DFT results

AgCd3VO6 in R-3c | PBE+U | enthalpy of formation -1.40 eV per atom